DFT results

With r2SCAN+rVV10, we obtain for BiSF [Pnma] a Bi-projected mean phonon frequency of 79 cm⁻¹, a S-projected mean phonon frequency of 232 cm⁻¹ and a F-projected mean phonon frequency of 216 cm⁻¹.
With r²SCAN, we obtain for CaTe2O5 [Pbcn] a Ca-projected mean phonon frequency of 235 cm⁻¹, a Te-projected mean phonon frequency of 172 cm⁻¹ and an O-projected mean phonon frequency of 399 cm⁻¹.
With r2SCAN+rVV10, we obtain for trigonal hafnium zirconium selenide (HfZr2Se6) [P-3m1] a Hf-projected mean phonon frequency of 105 cm⁻¹, a Zr-projected mean phonon frequency of 148 cm⁻¹ and a Se-projected mean phonon frequency of 151 cm⁻¹.
Calculations on monoclinic CdAg2SiTe3S [Cm] with r2SCAN+rVV10 yield an Ag-projected mean phonon frequency of 77 cm⁻¹, a Cd-projected mean phonon frequency of 88 cm⁻¹, a Si-projected mean phonon frequency of 327 cm⁻¹, a Te-projected mean phonon frequency of 110 cm⁻¹ and a S-projected mean phonon frequency of 249 cm⁻¹.
With r²SCAN, we obtain for Li3AlH6 [R-3] a Li-projected mean phonon frequency of 309 cm⁻¹, an Al-projected mean phonon frequency of 297 cm⁻¹ and a H-projected mean phonon frequency of 1037 cm⁻¹.
With r2SCAN+U, we obtain for monoclinic potassium iron fluoride (K2FeF5) [C2/m] a K-projected mean phonon frequency of 128 cm⁻¹, a Fe-projected mean phonon frequency of 283 cm⁻¹ and a F-projected mean phonon frequency of 263 cm⁻¹.
Calculations on tetragonal chromium tin ruthenium oxide (CrSnRuO6) [P42nm] with r2SCAN+U yield a Cr-projected mean phonon frequency of 303 cm⁻¹, a Sn-projected mean phonon frequency of 203 cm⁻¹, a Ru-projected mean phonon frequency of 265 cm⁻¹ and an O-projected mean phonon frequency of 465 cm⁻¹.
Calculations on LiGe2N3 [Cmc21] with r²SCAN yield a Li-projected mean phonon frequency of 402 cm⁻¹, a Ge-projected mean phonon frequency of 283 cm⁻¹ and a N-projected mean phonon frequency of 594 cm⁻¹.
Calculations on monoclinic potassium lutetium double phosphate (K3Lu(PO4)2) [P21/m] with r²SCAN yield a K-projected mean phonon frequency of 135 cm⁻¹, a Lu-projected mean phonon frequency of 134 cm⁻¹, a P-projected mean phonon frequency of 644 cm⁻¹ and an O-projected mean phonon frequency of 480 cm⁻¹.
With r²SCAN, we obtain for orthorhombic Sc4As3Te [Cmmm] a Sc-projected mean phonon frequency of 191 cm⁻¹, an As-projected mean phonon frequency of 165 cm⁻¹ and a Te-projected mean phonon frequency of 125 cm⁻¹.
With r2SCAN+rVV10, we obtain for monoclinic LiB2N2H11 [P21/c] a Li-projected mean phonon frequency of 335 cm⁻¹, a B-projected mean phonon frequency of 642 cm⁻¹, a N-projected mean phonon frequency of 591 cm⁻¹ and a H-projected mean phonon frequency of 1529 cm⁻¹.
Calculations on HgZn3O4 [Pmn21] with r²SCAN yield a centroid of the phonon DOS of 286 cm⁻¹, a Debye temperature θD from the average phonon frequency of 548 K, a widest gap in the phonon density of states of 72 cm⁻¹, a zero-point energy of 53.2 meV atom⁻¹ and a specific heat cv at 298 K of 0.358 J g⁻¹ K⁻¹.
Calculations on hexagonal lanthanum manganese aluminum sulfide (La3MnAlS7) [P63] with r²SCAN yield a La-projected mean phonon frequency of 104 cm⁻¹, a Mn-projected mean phonon frequency of 142 cm⁻¹, an Al-projected mean phonon frequency of 338 cm⁻¹ and a S-projected mean phonon frequency of 226 cm⁻¹.
Calculations on Cu2CdGeTe3S [Cm] with r2SCAN+rVV10 yield a centroid of the phonon DOS of 140 cm⁻¹, a Debye temperature θD from the average phonon frequency of 269 K, a widest gap in the phonon density of states of 39 cm⁻¹, a zero-point energy of 26.1 meV atom⁻¹ and a specific heat cv at 298 K of 0.261 J g⁻¹ K⁻¹.
With r²SCAN, we obtain for monoclinic silver(I) tellurate (Ag2TeO4) [C2/m] an Ag-projected mean phonon frequency of 101 cm⁻¹, a Te-projected mean phonon frequency of 230 cm⁻¹ and an O-projected mean phonon frequency of 418 cm⁻¹.
Calculations on PdNF [P-1] with r2SCAN+rVV10 yield a Pd-projected mean phonon frequency of 169 cm⁻¹, a N-projected mean phonon frequency of 670 cm⁻¹ and a F-projected mean phonon frequency of 272 cm⁻¹.